We ran r2SCAN meta-GGA on an O atom (bonded to 2 In and 2 Ga; 2.80 Å from the defect) at an O vacancy (charge 0; the missing O was bonded to 3 In and 1 Ga; nearest metals In at 1.9 Å, In at 2.0 Å, In at 2.5 Å, Ga at 2.5 Å and Ga at 2.9 Å) in amorphous InGaZnO4 (remark: not checked against measurements; a learned potential made the glass; with the core hole its sign may differ) and found that its initial-state O 1s binding-energy shift (relative to its element's mean in the defect-free film) is -0.01 eV and its initial-state O 1s binding-energy shift (relative to the same atom without the defect) is -0.13 eV.